Calculated properties

Q: What does HSE06 on HSE06+D3(BJ) geometries give for a Hf atom (bonded to 5 O at 1.90 to 2.12 Å; 2.2 Å from the defect's centre; 5.2 Å into the amorphous HfO2 from the interface) at an O vacancy (charge +2; 3.1 Å into the amorphous HfO2 from the interface) in a stack of amorphous HfO2 on monolayer MoS2 (remark: one small model of the interface)?
A: The ground-state Hf partial charge from intrinsic atomic orbitals is 1.53 e.

Q: What does HSE06 hybrid DFT give for a Hf atom (bonded to 6 O at 1.97 to 2.19 Å; 2.7 Å from the defect's centre; 1.7 Å into the monoclinic HfO2 from the interface) at interstitial H (charge +1; 0.2 Å into the monoclinic HfO2 from the interface) in a stack of monoclinic HfO2(001) on amorphous SiO2 (remark: one small model of the interface)?
A: The ground-state Hf partial charge from intrinsic atomic orbitals is 1.56 e.